First-principles data

Crystal  Space group  Theory  Result
TiMo3W2PtAl  Pm, No. 6  MACE-MPA-0 (machine-learned potential)  VRH shear modulus G 104.2 GPa; E_Hill 275.5 GPa; highest Γ-point phonon frequency of the simulation cell 322.6 cm⁻¹; E_mix (ref. TiMo5PtAl and TiW5PtAl, both Pmm2) 1.827 meV/atom; ν (Hill average) 0.322; isotropic aggregate VP 5.693 km/s
InGeTe3  P-31m, No. 162  rVV10  VRH shear modulus G 13.17 GPa; E_Hill 33.96 GPa; elastic stiffness coefficient c11 64.33 GPa; elastic stiffness coefficient c12 23.33 GPa; elastic stiffness coefficient c13 13.64 GPa; elastic stiffness coefficient c33 31.32 GPa